Task: estimate the r2SCAN+rVV10 with HSE06 band edges + a hydrogenic model with r2SCAN's band mass result for Sr on Sb's site in BiSbTe3 (space group P2/m) (an ordered alloy, in the growth that favours it most, with chemical potentials relative to the elements of -4.04 eV for Sr and -0.33 eV for Sb) (remark: an unsure finite-size correction; not checked against measurements).
Answer: defect formation energy at the valence band maximum (q = 0) 0.73 eV

Q: What does r2SCAN+rVV10 with HSE06 band edges give for a Sc dopant on an Al site in ordered AlSb0.75As0.25 (space group P-43m, #215) (an ordered alloy, in the growth that favours it most, with chemical potentials relative to the elements of -2.02 eV for Sc and 0 eV for Al) (remark: not checked against measurements)?
A: The defect formation energy at the valence band maximum (q = +1) is 2.26 eV, the defect formation energy at the valence band maximum (q = 0) is 1.59 eV, the defect formation energy at the valence band maximum (q = -1) is 3.44 eV and the formation energy (EF = Eg/2) is 1.59 eV.

Task: estimate the r2SCAN with HSE06 band edges result for a Ce dopant on a Ga site in CuAu-ordered Ga0.5Al0.5As (space group P-4m2, #115) (an ordered alloy, in the growth that favours it most, with chemical potentials relative to the elements of -3.54 eV for Ce and -0.9 eV for Ga) (remark: not checked against measurements).
Answer: defect formation energy at the valence band maximum (q = +1) 2.50 eV, defect formation energy at the valence band maximum (q = 0) 2.64 eV, defect formation energy at the valence band maximum (q = -2) 7.05 eV and formation energy (EF = Eg/2) 2.64 eV

Q: What does r2SCAN+rVV10 with HSE06 band edges give for an Y dopant on a Zn site in ordered Mg0.5Zn0.5Se (space group P-4m2, #115) (an ordered alloy, in the growth that favours it most, with chemical potentials relative to the elements of -3 eV for Y and 0 eV for Zn) (remark: not checked against measurements)?
A: The defect formation energy at the valence band maximum (q = +1) is -0.69 eV, the defect formation energy at the valence band maximum (q = -1) is 5.21 eV and the formation energy (EF = Eg/2) is 0.78 eV.

Task: estimate the r2SCAN with HSE06 band edges result for a Be dopant on an In site in ordered In0.5Al0.5P (space group P-4m2, #115) (in the growth that favours it most, with chemical potentials relative to the elements of -0.23 eV for Be and -0.27 eV for In) (remark: not checked against measurements).
Answer: defect formation energy at the valence band maximum (q = +1) 1.56 eV, defect formation energy at the valence band maximum (q = -1) 1.37 eV and formation energy (EF = Eg/2) 0.24 eV

Task: estimate the r2SCAN with HSE06 band edges result for a Nb dopant on a Ca site in alpha-CaF2 (in the growth that favours it most, with chemical potentials relative to the elements of 0 eV for Nb and -4.25 eV for Ca) (remark: an unsure finite-size correction; not checked against measurements).
Answer: defect formation energy at the valence band maximum (q = +3) -13.28 eV

Q: What does HSE give for a Ca dopant on an Y site in C-type Y2O3 (on the 8a site with 6 O neighbours at a mean 2.28 Å, with the pure elements as reservoirs) (remark: a hybrid suits this metal reservoir poorly; not checked against measurements)?
A: The defect formation energy at the valence band maximum (q = +1) is 3.80 eV.

Q: What does r2SCAN with HSE06 band edges give for P at an interstitial site in ordered Mg0.125Zn0.875Se (space group F-43m, #216) (an ordered alloy, in the growth that favours it most, with chemical potentials relative to the elements of 0 eV for P) (remark: a lower state may be missing; the guest may have taken a host atom's site; an unsure finite-size correction; not checked against measurements)?
A: The defect formation energy at the valence band maximum (q = +3) is 1.50 eV.

Task: estimate the r2SCAN+rVV10 with HSE06 band edges result for vanadium (V, which isn't a vacancy) on Bi's site in rhombohedral Bi2Se3 (space group R-3m) (in the growth that favours it most, with chemical potentials relative to the elements of -1.99 eV for V and -0.54 eV for Bi) (remark: not checked against measurements).
Answer: defect formation energy at the valence band maximum (q = +1) 0.62 eV, defect formation energy at the valence band maximum (q = 0) 0.72 eV, defect formation energy at the valence band maximum (q = -1) 1.34 eV and formation energy (EF = Eg/2) 0.72 eV

Task: estimate the r2SCAN with HSE06 band edges + a polaron self-interaction correction result for a Ba dopant on an Al site in YAG (Y3Al5O12) (on the 24d site with 4 O neighbours at a mean 1.77 Å, in the growth that favours it most, with chemical potentials relative to the elements of -5.18 eV for Ba and -6.85 eV for Al) (remark: a lower state may be missing; not converged with the cell's size; not checked against measurements).
Answer: defect formation energy at the valence band maximum (q = 0) 5.77 eV

Task: estimate the HSE result for a K dopant on an As site in α-As2Te3 (space group C2/m, #12) (on the 4i site with 3 Te neighbours at a mean 2.67 Å, with the pure elements as reservoirs) (remark: a lower state may be missing; not converged with the cell's size; not checked against measurements).
Answer: defect formation energy at the valence band maximum (q = 0) -0.69 eV

Q: What does r2SCAN+rVV10 with HSE06 band edges give for Fe at an interstitial site in rhombohedral Bi2Te3 (space group R-3m, #166) (in the growth that favours it most, with chemical potentials relative to the elements of 0 eV for Fe) (remark: a lower state may be missing; not checked against measurements)?
A: The defect formation energy at the valence band maximum (q = +3) is 0.09 eV, the defect formation energy at the valence band maximum (q = +2) is 0.28 eV, the defect formation energy at the valence band maximum (q = +1) is 0.84 eV and the formation energy (EF = Eg/2) is 1.13 eV.